crystal; space group; system; theory; remark; formation energy [eV]
GeSiO4; C2221; neutral silicon-on-germanium antisite, 24-atom cell, from the pure elements; GGA-PBEsol; doubtful; -3.65
BaBe3O4; P-62c; neutral Be vacancy (3-fold site), 64-atom cell, from the pure elements; r²SCAN; doubtful: it includes the strain energy of another functional's geometry; 8.30
intermetallic Na3AgIn2; Fd-3m; neutral indium-on-sodium antisite, 24-atom cell, from the pure elements; r²SCAN; -; 0.07
manganese iron fluoride (MnFe3F8); Cmmm; neutral iron vacancy (site 1 of 2), 24-atom cell, from the pure elements; GGA-PBEsol; "not the ground state; doubtful"; -0.87
hafnium zirconium nitride (HfZrN2); P-6m2; neutral nitrogen vacancy, 36-atom cell, from the pure elements; PET-OMAD-S (machine-learned potential); -; 3.35
A15 V3Si; Pm-3n; neutral silicon-on-vanadium antisite, 32-atom cell, Si-rich; MACE-MPA-0 (machine-learned potential); -; -0.32
Ca3GeO; Imma; neutral hydrogen interstitial, 30-atom cell, from the pure elements; r²SCAN; -; 0.68
Li6SbAs; R-3m; neutral lithium vacancy (next to 1 As, 4 Li and 3 Sb), 32-atom cell, from the pure elements; LDA; -; 1.00